DFT results

[r2SCAN] lanthanum monosulphide (LaS) in No. 194: net magnetic moment μ = 0.0 μ_B/atom
[r2SCAN] Ta₂NbB₂ in No. 127: ρ_calc = 12.57 g/cm3, energy above the lowest-energy combination of other phases = 4 meV/atom, cohesion energy = 7.67 eV atom⁻¹, electronic density of states at the Fermi level N(EF) = 0.24 per eV per atom
[HSE06] YAgO₂ in No. 141: computed VBM–CBM gap = 1.4 eV
[HSE06] Sr₂PrY₂As₄Br in No. 194 (remark: 4f levels left out): computed lowest direct bandgap = 1.24 eV